MACE-MPA-0 (machine-learned potential) gives ordered Ge$_{0.25}$Si$_{0.75}$O$_{2}$ (P312) (P312-type order, 50% pairs of dissimilar atoms) a volume of 16.8 Å³ per atom.
PET-MAD-S 1.6 (machine-learned potential) gives LuGaO3 (P63/mmc) (-0.8% biaxial strain in the (11-20) plane) a volume of 11.8 Å³ per atom.